wurtzite ZnO:Sc with 4.17% cation-site substitution and 2.08% of cation sites vacant for charge compensation, zero stress, single Zn45Sc2O48 SQS, monodomain state; r²SCAN (remark: not checked against measurements; functionals disagree widely); piezoelectric constant e33: 2.14 C/m2